Calculations on Ga_{Mg} in K1 Mg1 Si1 Te4 Tl1 (I222) (1 in every 4 substituted) with r2SCAN yield a substitution energy of 1.94 eV.
With r2SCAN+rVV10, we obtain for a vanadium dopant on a Pd site in Cu3Au-type PdCu3 (1 in every 8 substituted) a substitution energy of 1.18 eV.